Computed values

With LDA, we obtain for HgZn7S6Se2 (space group Cm) an average electron effective mass of 0.13 m_0.

With LDA, we obtain for PtPdCoMn (space group Pmm2, No. 25) (with the lattice vectors of MnCoPdNi) a mean density of states in a window of roughly ±0.2 eV centred on E$_{F}$ of 1.417 states/eV per atom, an average Fermi velocity of 2.084 10⁵ m/s, a degree of spin polarisation around E$_{F}$ of -0.30 % and a maximum site-projected spin moment of 3.025 μB.

With r2SCAN, we obtain for Ni$_{2}$CoRuSi$_{8}$ (space group Cmmm, No. 65) a mean atomic volume of 13.3 A^3/atom.

With PBEsol, we obtain for PdLiPt$_{3}$ (space group Cm, No. 8) a total-energy difference E − E(ordered P2/m) of 94.13 meV atom⁻¹.